formula & space group & system & functional & remark & result \\
\hline
gas-phase reaction Sc(MeCp)3 → Sc(MeCp)2 + MeCp & - & - & rev-vdW-DF2//PBE0-D3(BJ) & not checked against measurements & 298 K enthalpy of reaction 283.1 kJ mol⁻¹ \\
substitutional N at the O site in a-InGaZnO with In:Ga:Zn = 1:3:2 & - & at an O site originally bonded to Ga at 1.86 Å, Ga at 1.89 Å, In at 2.19 Å & HISS & a learned potential made the glass; not checked against measurements, and a related check on crystals missed; a single hole may be bound too weakly; one site in one model; includes a lasting rearrangement of the glass & charge-state transition level (+/0) under the CBM 1.29 eV; charge-state transition level (+/0) referenced to the VBM 2.48 eV \\
4-atom Mo cluster on hydroxylated monoclinic HfO2(-111), with 2.3 terminal OH and 2.3 bridging OH per nm² & - & unreacted with the surface & HSE06+D3(BJ)//r²SCAN+rVV10 & the same calculation in r2SCAN+rVV10 missed its lab check; rests on an intact structure that is metastable against reacting with the surface; the program warned about an electronic state & energy of the heaped or upright form less the flat-lying form -0.08 eV \\
bare Ru(0001) & - & reaction Ru(EtCp)(NC4H4) → C11H12NRu* + H* (by C-H scission; Ru(EtCp)(NC4H4) = (ethylcyclopentadienyl)(pyrrolyl)ruthenium) at a full inhibitor layer of (dimethylamino)trimethylsilane (bound by SiMe3(NMe2) → SiC5H14N* + ½ H2; 1.9 per nm²), 1.57 nm² cell & r²SCAN+rVV10 & the inhibitors move aside, over an unknown barrier & Bader charge on the reacting Ru atom in the transition state 0.07 e; Bader charge on the reacting C atom in the transition state -0.22 e; Bader charge on the reacting H atom in the transition state -0.02 e \\
the aqueous equilibrium [SnCl3]⁻ + Cl⁻ ⇌ [SnCl4]²⁻ & - & - & LC-ωPBE-D3(BJ)/SMD//B3LYP-D4 with no outer waters & the same calculation in ωB97M-V/SMD missed its lab check; the method's mean absolute error on like measurements is 8.8 log units & lg K for complex formation at 25 °C -2.9 \\
AuAl$_{2}$ (gold dialuminide) & Fm$\bar{3}$m & O diffusing interstitially & r²SCAN+rVV10 + harmonic transition-state theory on rescaled r²SCAN geometries and vibrations & not checked against measurements & log₁₀ D (D in m²/s) at 100 °C -10.8; log₁₀ D (D in m²/s) at 400 °C -9.2; log₁₀ D (D in m²/s) at 800 °C -8.5; activation energy for diffusion from the Arrhenius slope at 400 °C 0.26 eV; log₁₀ of the diffusivity prefactor in m²/s at 400 °C -7.2 \\
GaN(10$\bar{1}$0) with one OH on each surface Ga atom and one H on each surface N atom & - & surface N atom (bonded to H and 3 Ga; donating an H bond to O; 1.7 Å below the surface's top heavy atom; one of 6 alike) & HSE06 ΔSCF on r²SCAN+rVV10 geometries & its lab check passed, but had no case like this & N 1s CEBE (vs. vacuum, calibrated to one measured line) 403.21 eV; N 1s relative binding energy (substrate line set to zero) 0.88 eV \\
first intermediate in the aqueous cleavage of the Si-N bond of Si(NHSiH3)2(OH)-NHSiH3 (a cluster model of silicon nitride) by H3PO4 with H3O⁺ & - & 3 further explicit waters, etchant at 1 mol/L, its parts already together, associative path; at this point: adduct & ωB97M-V/SMD//B3LYP-D4 & - & Si-N WBO (bond to leaving group) 0.81; IAO atomic charge at the Si centre 1.75 e; intrinsic atomic orbital (IAO) charge of the departing nitrogen -1.17 e \\
Cu & Fm-3m & Ti migration by the vacancy mechanism, on Cu's site, paired with a vacancy of Cu & optB86b-vdW on r²SCAN geometries & not checked against measurements & activation energy for migration in three dimensions 0.68 eV; energy of the highest solute–vacancy exchange transition state above the lowest-energy solute–vacancy pair 0.56 eV; vacancy–solute binding energy, positive for attraction 0.05 eV \\
(111)-oriented CoSi$_{2}$ with a bare surface ending in the atomic planes Si, Co, Si & - & surface Si atom (bonded to 2 Co and 2 Si, and to F of the adsorbate; level with the adsorbate-free surface's top heavy atom) beside reacted F2 (split into 2 × F (on Si)), coverage 0.91 per nm² & r²SCAN ΔSCF on r²SCAN+rVV10 geometries & its lab check passed, but had no case like this; other products may be lower & BE(Si 2p3/2) relative to the Fermi edge with single-line experimental calibration 99.80 eV; Si 2p3/2 relative binding energy (substrate line set to zero) 0.41 eV; Si 2p3/2 XPS shift due to initial-state effects, measured from the substrate's own peak 0.38 eV; final-state term of ΔE$_{B}$(Si 2p3/2) relative to the substrate peak 0.03 eV \\
the gas-phase reaction Al(dmap)Cl2 → AlHCl2 + CH3N(CH3)CH2C(CH3)O & - & dmap: 1-dimethylamino-2-propoxide & transition-state theory on r²SCAN-D4//PBE0-D3(BJ) with Lindemann falloff & the same calculation in ωB97M-V missed its lab check on main-group rates; the saddle lies below the separated products & log10 of the first-order rate constant in s⁻¹ at 300 °C under 100 Pa of N$_{2}$ -8.3 \\
body-centered cubic columbium & - & single vacancy, in the lowest form on its migration path & RPBE & the same calculation in PBEsol missed its lab check & defect relaxation volume -7.7 Å3 \\